DFT results

Sr3PdIn3Ge2 (P-62m)
functional: r²SCAN
V/N: 25.6 A^3/atom

Cs12O3Cl5 (P-62m)
functional: r2SCAN+rVV10
V/N: 37.8 A^3/atom

CsNaAgH3 (P21/m)
functional: r²SCAN
V/N: 20.7 A^3/atom

Rb3PaPu2Se6 (C2/m)
functional: r2SCAN+rVV10
V/N: 31.9 A^3/atom

LiTl3Te2Se6 (C2/m)
functional: r2SCAN+rVV10
V/N: 26.8 A^3/atom

Pb2UCl8 (C2/m)
functional: r2SCAN+rVV10
V/N: 29.6 A^3/atom

MgNi3Zn2 (P4/mmm)
functional: r²SCAN
V/N: 12.3 A^3/atom

TiNiAl (P-62m)
functional: r²SCAN
V/N: 13.9 A^3/atom

CuZn2SeO6 (C2/c)
functional: r2SCAN+U
V/N: 10.6 A^3/atom

LiTl4I5 (R-3m)
functional: r2SCAN+rVV10
V/N: 38.7 A^3/atom

LaTeI (Pmmn)
functional: r2SCAN+rVV10
V/N: 43.0 A^3/atom

Y2Rh5InGe2 (P4/mbm)
functional: r²SCAN
V/N: 17.2 A^3/atom